First-principles data

According to HSE, an O_N-O_N pair in wurtzite AlN (No. 186) (charge +1, spin 1/2, about Cs symmetry, nucleus: Al with 3 N at 1.88 to 1.91 Å and 1 O at 1.98 Å, 2.96 Å from the atom with the most spin, mean of 2 alike) (remark: this charge is never the stable one; the isotropic part lacks core polarization) has an isotropic ²⁷Al HFCC of 32.1 MHz and a ²⁷Al dipolar hyperfine coupling b (A∥ = a_iso + 2b) of 7.71 MHz.